Simulation summary

At the DFT (r2SCAN) level, an O atom (bonded to 2 In and 1 Ga; 2.89 Å from the defect) at an O vacancy holding one H (charge +1; as H on metal; the missing O was bonded to 2 In and 1 Ga; nearest metals In at 2.0 Å, Ga at 2.0 Å, In at 2.1 Å, Ga at 3.0 Å and In at 3.5 Å) in low-density amorphous InGaZnO$_{4}$ (5.24 g/cm³) (remark: such values missed their lab check; a learned potential made the glass) shows a ¹⁷O quadrupole coupling C_Q (eQV_zz/h) of 4.95 MHz and a quadrupolar asymmetry of 0.20.